Calculated properties

NiCaN$_{2}$ (space group Pccm, no. 49)
functional: r2SCAN
calculated density: 2.90 g/cm3
decomposition energy ΔE$_{d}$ (compound minus competing phases): 34 meV per atom
E$_{coh}$: 4.62 eV/atom
density of states at the Fermi level: 0.08 per eV per atom

Sc3O4 (space group Cc)
functional: r2SCAN
calculated density: 3.70 g/cm3
decomposition energy ΔE$_{d}$ (compound minus competing phases): 67 meV per atom
E$_{coh}$: 6.96 eV/atom

IrYB (space group Pbca, no. 61)
functional: r2SCAN
calculated density: 9.41 g/cm3
decomposition energy ΔE$_{d}$ (compound minus competing phases): -1 meV per atom
E$_{coh}$: 6.64 eV/atom
density of states at the Fermi level: 0.21 per eV per atom

BeGe$_{2}$P$_{2}$ (space group I4$_{1}$/amd, no. 141)
functional: r²SCAN+rVV10
calculated density: 3.90 g/cm3
decomposition energy ΔE$_{d}$ (compound minus competing phases): 48 meV per atom
E$_{coh}$: 4.05 eV/atom

Sn$_{2}$MgY$_{3}$ (space group P$\bar{3}$1m, no. 162)
functional: r2SCAN
calculated density: 5.17 g/cm3
decomposition energy ΔE$_{d}$ (compound minus competing phases): 184 meV per atom
E$_{coh}$: 4.00 eV/atom
density of states at the Fermi level: 0.42 per eV per atom

Mn$_{3}$Co$_{2}$O$_{8}$ (space group Pmn2$_{1}$, no. 31)
functional: r²SCAN+U
calculated density: 5.18 g/cm3
decomposition energy ΔE$_{d}$ (compound minus competing phases): -9 meV per atom
measured: density 5.13 g/cm³ (orthorhombic)

Al$_{2}$BN$_{3}$ (space group C2, no. 5)
functional: r2SCAN
calculated density: 3.06 g/cm3
decomposition energy ΔE$_{d}$ (compound minus competing phases): 55 meV per atom
E$_{coh}$: 6.12 eV/atom

CsKAg4Te2Se (space group C2/m)
functional: r²SCAN+rVV10
calculated density: 5.96 g/cm3
decomposition energy ΔE$_{d}$ (compound minus competing phases): 31 meV per atom
E$_{coh}$: 3.01 eV/atom

ZrAgNSe (space group Pmn2$_{1}$, no. 31)
functional: r2SCAN
calculated density: 6.44 g/cm3
decomposition energy ΔE$_{d}$ (compound minus competing phases): 51 meV per atom
E$_{coh}$: 5.15 eV/atom

Sc$_{3}$CuO$_{6}$ (space group Ia$\bar{3}$, no. 206)
functional: r2SCAN
calculated density: 4.28 g/cm3
decomposition energy ΔE$_{d}$ (compound minus competing phases): 76 meV per atom
E$_{coh}$: 6.28 eV/atom

Zr2WN4 (space group Cmmm)
functional: r2SCAN
calculated density: 7.90 g/cm3
E$_{coh}$: 6.77 eV/atom
density of states at the Fermi level: 0.36 per eV per atom

FeHf2ZrN5 (space group Cmc21)
functional: r2SCAN
calculated density: 8.69 g/cm3
decomposition energy ΔE$_{d}$ (compound minus competing phases): 37 meV per atom
E$_{coh}$: 6.66 eV/atom